Q: What does r2SCAN+rVV10 give for orthorhombic SnGe₂Te₂Se (Cmc2₁)?
A: The calculated least direct gap is 0.65 eV and the calculated band gap with spin-orbit coupling is 0.42 eV.

Q: What does r2SCAN+U give for orthorhombic MnRb₂O₃ (Cmcm)?
A: The calculated least direct gap is 1.60 eV.

Task: estimate the DFT-HSE06 result for SrPb2O2Se (P21/m).
Answer: calculated least direct gap 2.78 eV, calculated band gap with spin-orbit coupling 2.41 eV and calculated least direct gap with spin-orbit coupling 2.51 eV

Task: estimate the DFT-HSE06 result for monoclinic RhMgNa₂O₄ (P2/m).
Answer: calculated least direct gap 1.16 eV

Q: What does DFT-HSE06 give for monoclinic TlCsSiTe₂S (C2/m)?
A: The calculated least direct gap is 2.46 eV, the calculated band gap with spin-orbit coupling is 2.21 eV and the calculated least direct gap with spin-orbit coupling is 2.28 eV.

Q: What does DFT-HSE06 give for orthorhombic AuNa₂As (Cmcm)?
A: The calculated least direct gap is 0.81 eV, the calculated band gap with spin-orbit coupling is 0.68 eV and the calculated least direct gap with spin-orbit coupling is 0.71 eV.

Task: estimate the DFT-HSE06 result for hexagonal Ta₂Sr₄O₉ (P6₃/m).
Answer: calculated least direct gap 5.99 eV, calculated band gap with spin-orbit coupling 5.89 eV and calculated least direct gap with spin-orbit coupling 5.97 eV
Experiment gives Ta2Sr4O9 (cubic) a band gap of 4.81 eV (powder).

Task: estimate the r2SCAN+rVV10 result for triclinic C₁₅H₁₆O₂S₂ (P-1).
Answer: calculated least direct gap 3.46 eV

Q: What does DFT-HSE06 give for Tl2PO3 (Pbca)?
A: The calculated least direct gap is 3.62 eV, the calculated band gap with spin-orbit coupling is 3.32 eV and the calculated least direct gap with spin-orbit coupling is 3.47 eV.

Task: estimate the DFT-r2SCAN result for monoclinic U₅Rb₄O₁₆Cl₂ (P2₁/c).
Answer: calculated least direct gap 1.69 eV and calculated band gap with spin-orbit coupling 1.36 eV

Task: estimate the DFT-HSE06 result for Y2MgTe4 (Fd-3m).
Answer: calculated least direct gap 1.30 eV, calculated band gap with spin-orbit coupling 0.99 eV and calculated least direct gap with spin-orbit coupling 0.99 eV

Task: estimate the r2SCAN+U result for trigonal PuMgKBr₆ (P-31c).
Answer: calculated least direct gap 1.98 eV and calculated band gap with spin-orbit coupling 1.84 eV

Q: What does DFT-HSE06 give for triclinic C₉H₆N₆ (P-1)?
A: The calculated least direct gap is 4.35 eV and the calculated band gap with spin-orbit coupling is 4.32 eV.

Task: estimate the DFT-HSE06 result for KYMgSe3 (Cmcm).
Answer: calculated least direct gap 3.36 eV, calculated band gap with spin-orbit coupling 3.15 eV and calculated least direct gap with spin-orbit coupling 3.25 eV

Task: estimate the DFT-HSE06 result for tetragonal ordered CaSe₀.₇₅S₀.₂₅ (P4/mmm).
Answer: calculated least direct gap 3.02 eV, calculated band gap with spin-orbit coupling 2.88 eV and calculated least direct gap with spin-orbit coupling 2.88 eV

Task: estimate the DFT-HSE06 result for orthorhombic AlScZnO₄ (Imma).
Answer: calculated least direct gap 5.20 eV and calculated band gap with spin-orbit coupling 5.19 eV

Q: What does DFT-HSE06 give for CsNi(CN)2Cl (I4/mmm)?
A: The calculated least direct gap is 4.19 eV.

Task: estimate the DFT-r2SCAN result for rhombohedral Ti₃CrGaSe₈ (R3m).
Answer: calculated least direct gap 0.33 eV

Task: estimate the DFT-HSE06 result for monoclinic Ca₄Te₃I₂ (C2/m).
Answer: calculated least direct gap 3.14 eV, calculated band gap with spin-orbit coupling 2.56 eV and calculated least direct gap with spin-orbit coupling 2.96 eV

Q: What does DFT-HSE06 give for orthorhombic HgNaFrSe₂ (Cmme)?
A: The calculated least direct gap is 2.90 eV, the calculated band gap with spin-orbit coupling is 2.71 eV and the calculated least direct gap with spin-orbit coupling is 2.85 eV.

Q: What does DFT-HSE06 give for monoclinic La₂GeS₅ (P2₁/c)?
A: The calculated least direct gap is 3.16 eV and the calculated band gap with spin-orbit coupling is 3.02 eV.

Task: estimate the DFT-HSE06 result for monoclinic MoErSr₂O₆ (P2₁/c) (remark: 4f levels left out).
Answer: calculated least direct gap 1.36 eV

Task: estimate the DFT-HSE06 result for orthorhombic PaCl₃ (Cmcm).
Answer: calculated least direct gap 1.38 eV

Task: estimate the DFT-HSE06 result for monoclinic WCaBO₅ (C2/c).
Answer: calculated least direct gap 1.49 eV

Task: estimate the DFT-HSE06 result for triclinic TlRbGeO₂S (P-1).
Answer: calculated least direct gap 3.23 eV, calculated band gap with spin-orbit coupling 2.93 eV and calculated least direct gap with spin-orbit coupling 3.03 eV

Q: What does DFT-HSE06 give for Eu5O4(SeO3)2I3 (C2/m)?
A: The calculated least direct gap is 0.59 eV.

Task: estimate the DFT-HSE06 result for FePa2GeO8 (Cmmm).
Answer: calculated least direct gap 3.29 eV and calculated band gap with spin-orbit coupling 3.16 eV

Task: estimate the DFT-HSE06 result for triclinic C₃H₅F₆FeN₄O₃P (P-1).
Answer: calculated least direct gap 3.26 eV and calculated band gap with spin-orbit coupling 3.25 eV

Task: estimate the DFT-HSE06 result for LaAcBiN (P4/nmm).
Answer: calculated least direct gap 0.22 eV and calculated band gap with spin-orbit coupling 0.00 eV

Task: estimate the DFT-HSE06 result for triclinic C₁₈H₂₄O₂ (P-1).
Answer: calculated least direct gap 3.67 eV and calculated band gap with spin-orbit coupling 3.63 eV

Q: What does DFT-HSE06 give for hexagonal Ir₂Li₃H₉ (P6₃/mmc)?
A: The calculated least direct gap is 2.94 eV, the calculated band gap with spin-orbit coupling is 2.85 eV and the calculated least direct gap with spin-orbit coupling is 2.85 eV.

Task: estimate the DFT-HSE06 result for orthorhombic Nb₄Ti₃BaO₁₇ (Cmcm).
Answer: calculated least direct gap 3.99 eV and calculated band gap with spin-orbit coupling 3.84 eV